Computed values

When the (100) surface of SrRh2SiAs (I4mm) (8.2 Å film) is calculated with HSE06, the calculated bandgap is 0.00 eV. When Sr2CaZn9 (C2/m) is calculated with HISS, the calculated bandgap is 0.00 eV. We ran HSE06+D3 on a two-dimensional crystal of Ga2SnI6 (R3, no. 146) (4L) and found that its calculated bandgap is 2.74 eV. We ran LDA on the (11-20) surface plane of NbCoGe (P6_3mc, no. 186) (8.0 Å thick) and found that its calculated bandgap is 0.00 eV. When Cs4Ca2Cl4IBr3 (Amm2, no. 38) is calculated with revTPSS, the calculated bandgap is 4.83 eV. When the (10-10) surface plane of TiTaAl (P6_3/mmc, no. 194) (11.8 Å thick) is calculated with r²SCAN+rVV10, the calculated bandgap is 0.00 eV. When CsHg2TlTe2Se2 (C2, no. 5) is calculated with PBEsol, the calculated bandgap is 1.16 eV. When W2ReMoSn2 (Cmcm, no. 63) is calculated with r²SCAN+rVV10, the calculated bandgap is 0.00 eV. When the (11-20) surface plane of In3PSb2 (P-3m1, no. 164) (6.0 Å thick) is calculated with HISS, the calculated bandgap is 0.00 eV. When the (11-20) surface of K4BeP2 (R-3m) (13.8 Å film) is calculated with PBEsol, the calculated bandgap is 0.58 eV. When the (100) surface of Hf2Ti2BiSb (I4mm) (4.0 Å film) is calculated with HSE06, the calculated bandgap is 0.00 eV. We ran PBEsol on Pt2AuZn3 (P4/mmm, no. 123) and found that its calculated bandgap is 0.00 eV.